Computed values

Compound	Case	Method	Remark	Result
splitting of surface-bound SiHCl₃ into adsorbed SiHCl₂ and one chlorine adatom on the silicon-terminated (112) face of tetragonal WSi₂ precovered with 12.9 oxygen atoms per square nanometer	surface cell area 1.24 nm²	rev-vdW-DF2	this method missed its lab check on clean surfaces' barriers; the surface itself rearranges; may include a further rebuilding of the surface; the barrier may be too low, as DFT didn't follow the whole path	transition-state energy relative to the adsorbed reactant 1.39 eV; reverse reaction barrier with respect to separately adsorbed products 1.88 eV; transition-state level on the energy profile, with the gas-phase reactant as zero 0.88 eV
surface decomposition of CH₃CHCH₂* to CH₃CCH₂* + H* on the Al termination of NiAl(100)	-	r²SCAN+rVV10//rev-vdW-DF2	the same calculation in rev-vdW-DF2 missed its lab check	transition-state energy relative to the adsorbed reactant 1.15 eV; transition-state level on the energy profile, with the gas-phase reactant as zero -0.65 eV
the reaction ScBr3* → ScBr2* + Br* on Sc/Si-terminated ScSi(010) (axes c < a < b)	-	rev-vdW-DF2	this method missed its lab check	transition-state energy relative to the adsorbed reactant 0.70 eV; transition-state level on the energy profile, with the gas-phase reactant as zero -3.35 eV
reaction Ir(C2H4)2(Cp)* → Ir(cyclo[CCHCHCHCH])(C2H4)2* + H* on Ir(211)	-	r²SCAN+rVV10//rev-vdW-DF2	the same calculation in rev-vdW-DF2 missed its lab check; an adsorbate's ring lies on the surface, and has nearly left its metal; the barrier may be far too high, as the path may not begin at the reactant's lowest pose; it probably has a faster way to split	transition-state energy relative to the adsorbed reactant 1.07 eV